First-principles data

We ran transition-state theory on rev-vdW-DF2 on r²SCAN+rVV10 geometries on a single Ne atom on freestanding graphene with a pore formed by removing one C₆ ring and replacing the 6 edge atoms with N (remark: not checked against measurements; rough, by a factor of ten or more; no tunnelling) and found that its log10 of the rate of crossing the barrier through the sheet in s⁻¹ (per opening, from the gas at 1 bar, 25 °C) is 4.2 and its log10 of the rate of crossing the barrier through the sheet in s⁻¹ (per opening, from the gas at 1 bar, 400 °C) is 5.7.
When gaseous Nb(NH2)4 (name: tetraamidoniobium) is calculated with ωB97X-D3(BJ), the Nb-N distance (center to ligand) is 1.989 Å, the smallest N-Nb-N angle is 107 degrees and the largest N-Nb-N angle is 114 degrees.
We ran a collision-limit estimate on r²SCAN-D4//PBE0-D3(BJ) with Lindemann falloff on the gas-phase reaction AlH2(CH3O) → AlH(CH3O) + H (remark: not checked against measurements) and found that its log10 of an upper bound on the rate constant in s⁻¹ (300 °C, in 100 Pa of N2) is -13.9.
We ran DFT (r2SCAN) on layered hexagonal Al0.67Sc0.33N alloyed with La (16.7% of the cation sublattice), flat layers imposed (wz (0001) in-plane lattice, ε∥ = +1%, 1 SQS, Al24Sc16La8N48) (remark: not checked against measurements) and found that its energy relative to the wurtzite film is 219.0 meV per formula unit.
We ran DD-r²SCAN on Cr on Hf's site in monoclinic HfO2 (P21/c) (in its lowest form at each charge) (remark: the supercell may bias an open shell's anisotropy; not checked against measurements) and found that its lowest principal value of the elastic dipole (positive if it expands the crystal) (charge 0) is -15.2 eV, its middle principal value of the elastic dipole (positive if it expands the crystal) (charge 0) is -5.9 eV and its highest principal value of the elastic dipole (positive if it expands the crystal) (charge 0) is 0.3 eV.
We ran PBEsol ΔSCF on r²SCAN+rVV10 geometries on a Pt atom (in C8H13Pt; bonded to 3 C, and to 3 Mo of the surface) of the adsorbed product of the step Pt(MeCp)Me3 → Pt(MeCp)Me2* + Me* on bare (110)-oriented molybdenum surface (adsorbate coverage of 0.89 per nm²) (remark: its lab check passed, but had no case like this; its calibration, in a metal, may not carry over; the product may have lower forms; less sure for a transition metal in a compound) and found that its core-level Pt 4f7/2 binding energy (from the Fermi level, calibrated to one measured line) is 72.02 eV.
We ran B2GP-PLYP-D3(BJ)//ωB97X-D3(BJ) on the gas-phase dissociative ionization e⁻ + GeMe4 → GeMe3⁺ + CH3 + 2 e⁻ (remark: not checked against measurements) and found that its thermochemical threshold energy at 0 K is 9.65 eV.
We ran HSE06-D3(BJ)//r²SCAN+rVV10 on the reaction [C2H3O2]H* + HfCl4 → [C2H3O2]HfCl3* + HCl at a full inhibitor layer of acetic acid (bound by AcOH + OH* → C2H3O2* + H2O; 3.9 per nm²) on a-Ta2O5 with a surface OH coverage of 4.7 per nm² (1.27 nm² of surface per supercell) (remark: not checked against measurements; an unconfirmed saddle; one patch of a glass that a learned potential made; the slab has a lower form) and found that its transition-state energy (relative to the separated reactants) is -0.49 eV and its activation barrier (from the adsorbed state) is 1.47 eV.
When interstitial Ru in ZrO2 (Pca21) is calculated with r²SCAN with HSE06 band edges (remark: a lower state may be missing), the zero phonon line (hole capture at charge 0) is 3.36 eV, the relaxation energy (hole capture at charge 0) is 0.94 eV, the mean phonon energy (hole capture at charge 0) is 60 meV, the lower bound on the Huang Rhys factor (hole capture at charge 0) is 15.6, the classical barrier to nonradiative capture (hole capture at charge 0) is 1.55 eV and the emission width at 300 K (hole capture at charge 0) is 0.62 eV.
When a V(In) center in cubic In2O3 (charge -2, spin 1/2, on the In site with 6 O at a mean 2.19 Å, about C1 symmetry, nucleus: O with 3 In at 2.20 to 2.28 Å, with the most spin) is calculated with r²SCAN on HSE06 geometries (remark: this charge is never the stable one; in a test radical the isotropic part was over 25% off the all-electron value), the isotropic ¹⁷O hyperfine coupling a is -89.7 MHz and the axial ¹⁷O hyperfine coupling b (A∥ = a + 2b) is -110 MHz.
We ran r²SCAN on r²SCAN+rVV10 geometries on a surface O atom (bonded to H and Si; 3.3 Å below the surface's top heavy atom; one of 4 alike) of (101) surface of α-cristobalite SiO2 bearing 2.4 trimethylsiloxy and 2.4 OH groups per square nanometer (remark: one of several forms of this termination) and found that its Bader charge of O (ground state) is -1.46 e, its Bader charge of O (with the core hole, counting its charge) is -0.98 e and its range of the initial-state O 1s shifts over the like atoms (highest less lowest) is 0.09 eV.
We ran hybrid DFT (HSE06) on Ni on Ga's site in wurtzite GaN (P63mc) (charge 0, spin 3/2, about C3v symmetry, nucleus: Ga with 4 N at 1.94 to 1.95 Å, 3.18 Å from the atom with the most spin, mean of 6 alike) (remark: the isotropic part lacks core polarization) and found that its isotropic ⁶⁹Ga hyperfine coupling a is -2.57 MHz and its axial ⁶⁹Ga hyperfine coupling b (A∥ = a + 2b) is 0.86 MHz.
We ran PW6B95-D3(BJ)//ωB97X-D3(BJ) on the post-reaction complex in the gas-phase reaction of RuO4 with Si(OSiH3)3 to give RuO3 and Si(O)(OSiH3)3 (doublet; second reactant: a molecular model of an E′ centre, which is a threefold Si with an unpaired electron; surface modeled: silica) (remark: not checked against measurements) and found that its enthalpy at 298 K relative to the separated reactants is -402.5 kJ/mol.
We ran DFT-LDA on 12.5% Ce-substituted polar orthorhombic HfO2 (space group Pca21), clustered dopant configuration (cell and ions relaxed to zero stress, Hf28Ce4O64 cell, single-domain state, 1 along the long axis, 3 along P measured from the fluorite phase) (remark: not checked against measurements) and found that its elastic constant C44 is 89 GPa, its elastic constant C55 is 90 GPa and its elastic constant C66 is 126 GPa.
When a Zn atom (neighbours O at 1.92, 1.96 and 1.98 Å; H at 1.62 Å; nearest metal Zn at 2.74 Å; 1.62 Å from the defect) at interstitial H (charge -1; as H on metal; nearest metals Zn at 1.6 Å, Zn at 1.7 Å, Ga at 3.7 Å, In at 3.8 Å and Zn at 3.9 Å) in a-InGaZnO4 (low density, 4.75 g/cc) is calculated with HSE06 ΔSCF on r²SCAN geometries (remark: not checked against measurements; a learned potential made the glass; usually not the lowest form at this charge; includes a lasting rearrangement of the glass; without the cell's charged background, about 0.2 eV higher per unit of positive charge), the core-level Zn 2p binding-energy shift (relative to its element's mean in the defect-free film) is -0.26 eV.
We ran HSE06 on r²SCAN geometries on an O atom (neighbours Zn at 1.88 Å (which has 4 O), Zn at 1.91 Å (4 O), In at 2.13 Å (5 O); 2.81 Å from the defect) at an O vacancy (charge +1; the missing O was bonded to 1 Ga and 3 Zn; nearest metals Zn at 1.8 Å, Zn at 2.1 Å, Zn at 2.3 Å, Ga at 2.7 Å and Zn at 2.9 Å) in amorphous 1:3:6 indium-gallium-zinc oxide (remark: not checked against measurements; a learned potential made the glass; this form is never the stable one in HSE06) and found that its isotropic ¹⁷O hyperfine coupling is -52.0 MHz, its principal ¹⁷O hyperfine value (smallest in size) is -43.2 MHz, its principal ¹⁷O hyperfine value (middle in size) is -43.5 MHz and its principal ¹⁷O hyperfine value (largest in size) is -69.3 MHz.